Calculated properties

DFT-LDA gives monoclinic Bi2Sb2S2Te3Se (Cm) (remark: doubtful: it includes the strain energy of another functional's geometry) an excess enthalpy over a mechanical mixture of C2/m BiSbSTe2 and C2/m BiSbSSe2 of 10.71 meV atom⁻¹.